Calculated properties

[r2SCAN meta-GGA] triclinic ruthenium tetraphosphide: electron–LO-phonon coupling constant αe = 0.163, Eb (electron polaron) = 6.4 meV, electron effective mass including polaronic renormalisation = 0.51 mₑ, mean longitudinal optical phonon energy = 39 meV
[HSE06 hybrid DFT] BiHoPd (F-43m), electron transport: highest power factor normalised by the relaxation time at 300 K = 24 ×10¹⁰ W/(m K² s), highest power factor normalised by the relaxation time at 600 K = 59 ×10¹⁰ W/(m K² s), highest power factor normalised by the relaxation time at 900 K = 99 ×10¹⁰ W/(m K² s)
[r2SCAN meta-GGA] AsRuTe (P21/c): formation energy per atom = -0.47 eV atom⁻¹
[r2SCAN+rVV10] Br3CaIn (Cmcm): centroid of the Ca-projected phonon DOS = 177 1/cm, centroid of the In-projected phonon DOS = 46 1/cm, centroid of the Br-projected phonon DOS = 86 1/cm